Simulation summary

Compound; Space group; System; Theory; Remark; Result
Al-doped MgZnO₂ (Pmc2₁), 6.25% Al_Zn, 1.3×10²¹ cm⁻³; -; atomically ordered alloy, neutral dopants on a regular lattice, r2SCAN cell of the dopant-free crystal, SOC off; HSE06 on r²SCAN geometries; this method missed its lab check; "Fermi level position with respect to the valence band edge (EF − Ev) 4.823 eV; increase in the optical absorption threshold energy 0.994 eV; electron effective mass from the plasma frequency 0.475 m_e; ħω_p 1.96 eV"
Ba-doped tetragonal (P42/nmc) Hf₀.₅Zr₀.₅O₂ with Ba on 3.12% of cation sites and compensating vacancies on 1.56% of O sites; -; on a (001) polar-phase template at +2% epitaxial strain, in its own energetically favored orientation, one Zr₁₆Hf₁₅BaO₆₃ quasirandom configuration; r²SCAN+rVV10; "this method missed its lab check; the tetragonal cell is distorted, and is tetragonal only on average"; energy relative to the polar orthorhombic Pca2_1 film 57.8 meV per formula unit
fluorinated m-ZrO₂(001) (7.5 bridging F nm⁻²) after exchange of 2.8 O nm⁻² for 2 F apiece; -; cell area 1.07 nm²; r²SCAN+rVV10; a rebuilt layer, which a real surface needn't reach; "valence-band maximum (VBM) of the upper half-slab on the absolute vacuum scale -9.25 eV; local LUMO energy in the slab's upper half (vacuum level as zero) -4.71 eV"
CH₃OH adsorbed on Ru(0001) precovered with 0.6 cymene per nm²; -; 1.59 nm² cell, cymene: p-cymene; r²SCAN+rVV10//rev-vdW-DF2; "the same calculation in rev-vdW-DF2 missed its lab check on clean surfaces; the clean surface's cell may differ in width"; shift in adsorption energy vs. the clean surface (positive if weaker) 0.08 eV
diamond-cubic Ge; Fd-3m; C on Ge's site next to a vacancy of Ge, at the measured lattice, charge -2, spin 1, about Cs symmetry, nucleus: C with 3 Ge at 1.99 to 2.00 Å, part of the defect and with the most spin; PBEsol on HSE06 geometries; -; "¹³C Fermi contact term a 21.7 MHz; axial component b of the carbon-13 hyperfine tensor (A∥ = a + 2b) 14.4 MHz; local spin population from Voronoi analysis 0.345 electrons"
clean MgO(100) slab; -; "surface Mg atom (bonded to 5 O, and to O of the adsorbate; 0.1 Å above the adsorbate-free surface's top heavy atom) beside intact adsorbed hexafluoroacetylacetone (enol), surface coverage 0.71 nm⁻²"; HSE06 ΔSCF on r²SCAN+rVV10 geometries; "its lab check passed, but had no case like this; its calibration, in a metal, may not carry over; at best metastable, as a reacted form is lower; a bond of the surface opens"; BE(Mg 2p3/2) relative to E_vac of the surface prior to adsorption (single-line experimental calibration) 53.81 eV
non-crystalline In-Zn oxide of metal composition In:Zn = 1:5; -; "O atom (neighbours Zn at 1.94 Å (which has 4 O), Zn at 1.95 Å (4 O), Zn at 2.02 Å (4 O), In at 2.23 Å (6 O); 3.99 Å from the defect) at an O vacancy (charge 0; the missing O was bonded to 2 In and 2 Zn; nearest metals In at 1.2 Å, Zn at 2.0 Å, In at 2.5 Å, Zn at 2.7 Å and Zn at 3.6 Å), broadening of 1 eV, energy axis shifted so the ZnO peak matches experiment"; r²SCAN with a full core hole; "such values missed their lab check; a learned potential made the glass"; "O K-edge absorption onset at a cross section of 0.25 Mb 532.14 eV; O K-edge XAS centroid (528–548 eV) 538.47 eV; energy of the 1st of 3 peaks in the oxygen K-edge X-ray absorption spectrum 534.8 eV; absorption peak position E_peak at the O K edge (peak 2 of 3) 537.3 eV; hν at O K-edge XAS peak 3 of 3 544.5 eV"
cuprite (dicopper oxide); -; Zn at the Cu position neighboring Cl at the O position, defect charge of 0; DFT (r2SCAN); -; Bader charge of one Cu atom 4.6 Å from the defect center 0.54 e